Calculated properties

With r²SCAN, we obtain for a neutral Sb-on-Ga antisite in GaAl5Sb6 in R3 (48-atom cell, from the pure elements) an E_f of 1.85 eV.
With r²SCAN, we obtain for a neutral vacant Hf site (Va(Hf)) in sodium gold hafnium telluride (NaAu3HfTe4) in #215 (36-atom supercell, elemental reference states) an E_f of 4.55 eV.
Calculations on neutral B on the Al site (B(Al)) in Ga3Al2B3P8 in #16 (32-atom supercell, elemental reference states) with r²SCAN yield an E_f of 0.98 eV.
With optB88-vdW, we obtain for a neutral vacant Sn site (Va(Sn)) (site 4 of 6) in Sn3Ge3Si in #8 (42-atom supercell, elemental reference states) (remark: doubtful: it includes the strain energy of another functional's geometry) an E_f of 0.64 eV.
With HSE, we obtain for neutral Pb on the Ti site (Pb(Ti)) in barium titanium lead oxide (Ba3Ti2PbO9) in #164 (30-atom supercell, elemental reference states) an E_f of 8.09 eV.
Calculations on neutral interstitial Si (Si(i)) in GeSi7 in #31 (Si-rich limit, 32-atom supercell) with r²SCAN yield an E_f of 4.13 eV.
Calculations on a neutral Cd interstitial in MgCd2ZnSe4 in P-42m (32-atom cell, from the pure elements) with optB86b-vdW (remark: doubtful: it includes the strain energy of another functional's geometry) yield an E_f of 2.14 eV.
With PET-OMat-S (machine-learned potential), we obtain for a neutral Al vacancy in MnAlSi in Pnma (24-atom cell, from the pure elements) an E_f of 2.03 eV.